GaO (gallium monoxide) (Immm, no. 71)
functional: GAM
mean atomic volume: 15 A^3/atom

Ga3AlN3Sb (Cm, no. 8), ε_biax = -2.4% in the (001) plane
functional: BEEF-vdW
density of states N(E) averaged over approximately EF ± 0.2 eV: 0.065 states/eV per atom
total energy per atom referenced to zero strain: 8.919 meV per atom
average in-plane normal stress (+ tensile, − compressive): -3.959 GPa

SbSeBr (antimony selenobromide) (R3m, no. 160)
functional: PET-OMat-S+D3(BJ) (machine-learned potential)
heat of formation: -0.5 eV atom⁻¹

Ti2Ag3 (C2/m)
functional: GGA-PBEsol
Debye temperature (elastic): 290.2 K

SrYAl2 (Amm2, no. 38)
functional: HSE
remark: doubtful: it relaxed to a cell whose proportions differ from the given one's by over 8%
calculated electronic band gap: 0.0 eV

Ba3Ti2S7 (I4/mmm, no. 139), under 0.5 GPa
functional: HSE
remark: doubtful
calculated electronic band gap: 0.6 eV

Al4NAs2Bi (I-4, no. 82)
functional: PET-OMAD-S (machine-learned potential)
softest optical mode frequency at q = 0 (negative if unstable): 82.29 cm-1

Nb3Ir (Pm-3n), -0.5% biaxial strain in the (001) plane
functional: r²SCAN+SOC
density of states N(E) averaged over approximately EF ± 0.2 eV: 0.576 states/eV per atom
total energy per atom referenced to zero strain: 1.397 meV per atom
average in-plane normal stress (+ tensile, − compressive): -2.586 GPa

TiPdSi (Pnma, no. 62)
functional: PET-OMAD-S (machine-learned potential)
GH: 83.84 GPa
Young's modulus E in the Hill approximation: 215.3 GPa
Poisson's ratio (Voigt–Reuss–Hill average): 0.284
aggregate compressional wave velocity VP: 6.310 km/s
polycrystalline transverse sound velocity: 3.466 km/s
Debye temperature (elastic): 472.1 K

HfTi2InC (P4/mmm, no. 123)
functional: r²SCAN
cell length a: 4.259 angstrom
cell length c: 4.469 angstrom
theoretical density: 8.214 g cm⁻³
average nearest-neighbor distance: 2.327 angstrom
mean Ti–neighbor distance (2 nearest neighbors): 2.130 angstrom

weberite-type La3TaO7 (Cmcm, no. 63), uniaxial [010] strain of -2%
functional: GGA-PBEsol
εs: 48

PbGe3Sn2S2Se4 (Amm2)
functional: r²SCAN
mean Ge–neighbor distance (6 nearest neighbors): 2.907 angstrom